Computed values

| crystal | case | method | remark | Arrhenius activation energy E_a with the adsorbed state as initial state, T = 400 °C [eV] | log10[k(400 °C)/s⁻¹] for the adsorbed precursor state reacting | log k_b (base 10, backward reaction, s⁻¹) at 400 °C | log10 of the reaction probability per surface collision at 400 °C |
|---|---|---|---|---|---|---|---|
| amorphous SiO2 with 4.1×10¹⁴ OH/cm² | reaction O-H* + MoF6 → O-MoF5* + HF at a full inhibitor layer of bis(dimethylamino)dimethylsilane (bound by SiMe2(NMe2)2 + H* → SiC4H12N* + C2H7N; 2.1 per nm²), supercell area 1.45 nm², p_gas = 10 Pa | transition-state theory on HSE06-D3(BJ)//r2SCAN+rVV10 | not checked against measurements; its electronic state is in doubt; one patch of a glass that a learned potential made; the slab has a lower form; with estimated vibrations | 1.46 | 0.0 | 9.8 | -12.6 |